- CrMn$_{2}$Ru in Fm$\bar{3}$m, 99Ru nuclear gamma resonance (NGR) spectrum: r²SCAN ruthenium isomer shift referenced to metallic ruthenium -0.18 mm/s, nuclear quadrupole coupling constant of ruthenium 0.00 mm/s
- V$_{4}$Mn$_{5}$Ru in P4/mmm, 99Ru nuclear gamma resonance (NGR) spectrum: r²SCAN ruthenium isomer shift referenced to metallic ruthenium -0.10 mm/s, nuclear quadrupole coupling constant of ruthenium -0.50 mm/s, EFG tensor eigenvalue V$_{zz}$ for Ru -6.45 ×10²¹ V/m², Ru quadrupolar asymmetry parameter η$_{Q}$ 0.00
- LaRu$_{3}$Si$_{2}$ in P6/mmm, 99Ru nuclear gamma resonance (NGR) spectrum: r²SCAN ruthenium isomer shift referenced to metallic ruthenium -0.42 mm/s, nuclear quadrupole coupling constant of ruthenium 0.58 mm/s, EFG tensor eigenvalue V$_{zz}$ for Ru 7.49 ×10²¹ V/m², Ru quadrupolar asymmetry parameter η$_{Q}$ 0.82
- SrRuRh$_{2}$Ga$_{4}$ in R$\bar{3}$m, 99Ru nuclear gamma resonance (NGR) spectrum: r²SCAN ruthenium isomer shift referenced to metallic ruthenium -0.66 mm/s, nuclear quadrupole coupling constant of ruthenium -0.23 mm/s, EFG tensor eigenvalue V$_{zz}$ for Ru -2.92 ×10²¹ V/m², Ru quadrupolar asymmetry parameter η$_{Q}$ 0.00
- Ta$_{5}$Ru in C2/m, 99Ru nuclear gamma resonance (NGR) spectrum: r²SCAN ruthenium isomer shift referenced to metallic ruthenium -0.01 mm/s, nuclear quadrupole coupling constant of ruthenium 0.60 mm/s, EFG tensor eigenvalue V$_{zz}$ for Ru 7.78 ×10²¹ V/m², Ru quadrupolar asymmetry parameter η$_{Q}$ 0.49
- MgRu2Ge2 in P4/mbm, 99Ru Mössbauer spectrum: r²SCAN ruthenium isomer shift referenced to metallic ruthenium -0.57 mm/s, nuclear quadrupole coupling constant of ruthenium 0.14 mm/s, EFG tensor eigenvalue V$_{zz}$ for Ru 1.79 ×10²¹ V/m², Ru quadrupolar asymmetry parameter η$_{Q}$ 0.76
- LaRu$_{3}$Si$_{7}$ in R$\bar{3}$c, 99Ru nuclear gamma resonance (NGR) spectrum: r²SCAN ruthenium isomer shift referenced to metallic ruthenium -0.21 mm/s, nuclear quadrupole coupling constant of ruthenium 0.23 mm/s, EFG tensor eigenvalue V$_{zz}$ for Ru 2.93 ×10²¹ V/m², Ru quadrupolar asymmetry parameter η$_{Q}$ 0.99
- Nb$_{6}$RuZn in I4/mmm, 99Ru nuclear gamma resonance (NGR) spectrum: r²SCAN ruthenium isomer shift referenced to metallic ruthenium 0.12 mm/s, nuclear quadrupole coupling constant of ruthenium -0.31 mm/s, EFG tensor eigenvalue V$_{zz}$ for Ru -4.01 ×10²¹ V/m², Ru quadrupolar asymmetry parameter η$_{Q}$ 0.00
- Zr$_{2}$FeRu in P4/mmm, 99Ru nuclear gamma resonance (NGR) spectrum: r²SCAN ruthenium isomer shift referenced to metallic ruthenium -0.01 mm/s, nuclear quadrupole coupling constant of ruthenium 0.03 mm/s
- SrRu$_{2}$Ge$_{3}$ in Cmcm, 99Ru nuclear gamma resonance (NGR) spectrum: r²SCAN ruthenium isomer shift referenced to metallic ruthenium -0.52 mm/s, nuclear quadrupole coupling constant of ruthenium -0.39 mm/s, EFG tensor eigenvalue V$_{zz}$ for Ru -5.00 ×10²¹ V/m², Ru quadrupolar asymmetry parameter η$_{Q}$ 0.75
- RuV$_{3}$S$_{6}$ in P6$_{3}$22, 99Ru nuclear gamma resonance (NGR) spectrum: r²SCAN ruthenium isomer shift referenced to metallic ruthenium -0.59 mm/s, nuclear quadrupole coupling constant of ruthenium 0.34 mm/s, EFG tensor eigenvalue V$_{zz}$ for Ru 4.40 ×10²¹ V/m², Ru quadrupolar asymmetry parameter η$_{Q}$ 0.00
- Hg3RuF6 in P-31m, 99Ru Mössbauer spectrum: r²SCAN ruthenium isomer shift referenced to metallic ruthenium 0.00 mm/s
- Sc$_{3}$Ru$_{3}$As$_{2}$P in P$\bar{6}$2m, 99Ru nuclear gamma resonance (NGR) spectrum: r²SCAN ruthenium isomer shift referenced to metallic ruthenium -0.47 mm/s, nuclear quadrupole coupling constant of ruthenium 0.07 mm/s, EFG tensor eigenvalue V$_{zz}$ for Ru 0.92 ×10²¹ V/m², Ru quadrupolar asymmetry parameter η$_{Q}$ 0.12
- V3RuRh6 in P21/m, 99Ru Mössbauer spectrum: r²SCAN ruthenium isomer shift referenced to metallic ruthenium 0.02 mm/s, nuclear quadrupole coupling constant of ruthenium -0.22 mm/s, EFG tensor eigenvalue V$_{zz}$ for Ru -2.89 ×10²¹ V/m², Ru quadrupolar asymmetry parameter η$_{Q}$ 0.67
- ScRuPdSn in F$\bar{4}$3m, 99Ru nuclear gamma resonance (NGR) spectrum: r²SCAN ruthenium isomer shift referenced to metallic ruthenium -0.51 mm/s, nuclear quadrupole coupling constant of ruthenium 0.00 mm/s
- Sc$_{5}$Ru$_{3}$ in P6$_{3}$/mcm, 99Ru nuclear gamma resonance (NGR) spectrum: r²SCAN ruthenium isomer shift referenced to metallic ruthenium 0.15 mm/s, nuclear quadrupole coupling constant of ruthenium -0.85 mm/s, EFG tensor eigenvalue V$_{zz}$ for Ru -11.0 ×10²¹ V/m², Ru quadrupolar asymmetry parameter η$_{Q}$ 0.06